First-principles data

1. one adsorbed Al atom at an A-type step (square microfacet) of Al(111) with an alternating Al–Ge step edge: RPBE (remark: the same calculation in r2SCAN+rVV10 missed its lab check on barriers; the adatom is metastable, as it's lower once it enters or rearranges the surface; the added element's arrangement is assumed) hopping barrier on the upper terrace 0.043 eV, hopping barrier along the step's foot 0.362 eV, barrier for descending the step by a hop, from its upper edge 0.381 eV, Ehrlich-Schwoebel barrier by a hop (descent saddle less terrace saddle) 0.338 eV, barrier for descending the step by exchange, from its upper edge 0.125 eV, Ehrlich-Schwoebel barrier by exchange (descent saddle less terrace saddle) 0.082 eV
2. a single Ru adatom at an A step (with a square microfacet), with Zn in every third site of its edge, of Ru(0001): r²SCAN+rVV10 (remark: this method missed its lab check on barriers; the adatom is metastable, as it's lower once it enters or rearranges the surface; the slab's magnetism may be an artefact; the added element's arrangement is assumed) hopping barrier on the upper terrace 0.623 eV, hopping barrier along the step's foot 1.372 eV, barrier for descending the step by a hop, from its upper edge 0.863 eV, Ehrlich-Schwoebel barrier by a hop (descent saddle less terrace saddle) 0.564 eV, barrier for descending the step by exchange, from its upper edge 0.446 eV, Ehrlich-Schwoebel barrier by exchange (descent saddle less terrace saddle) 0.146 eV
3. single molybdenum adatom at an A-type step, with its square microfacet, on Ir(111): DFT (PBEsol) (remark: the same calculation in r2SCAN+rVV10 missed its lab check on barriers) hopping barrier on the upper terrace 0.604 eV, hopping barrier along the step's foot 1.248 eV, barrier for descending the step by a hop, from its upper edge 1.072 eV, Ehrlich-Schwoebel barrier by a hop (descent saddle less terrace saddle) 0.320 eV, barrier for descending the step by exchange, from its upper edge 0.669 eV, Ehrlich-Schwoebel barrier by exchange (descent saddle less terrace saddle) -0.083 eV
4. a single Mo adatom at a close-packed step, with In in every second site of its edge, of Mo(110): DFT (PBEsol) (remark: the same calculation in r2SCAN+rVV10 missed its lab check on barriers; the adatom is metastable, as it's lower once it enters or rearranges the surface; the added element's arrangement is assumed) hopping barrier on the upper terrace 0.607 eV, hopping barrier along the step's foot 0.876 eV, barrier for descending the step by a hop, from its upper edge 2.355 eV, Ehrlich-Schwoebel barrier by a hop (descent saddle less terrace saddle) 2.173 eV, barrier for descending the step by exchange, from its upper edge 0.630 eV, Ehrlich-Schwoebel barrier by exchange (descent saddle less terrace saddle) 0.448 eV